Sc$_{2}$S$_{2}$Se (Immm, No. 71) by LDA → effective mass of electrons 0.39 m₀
Be3MgS2Se2 (R3m) by GGA-PBEsol → effective mass of electrons 0.38 m₀